Calculated properties

crystal	symmetry	case	theory	electron affinity χ [eV]
Sc2In2GaN5	Immm	(010) surface, 6.8 Å film	optB88-vdW	3.83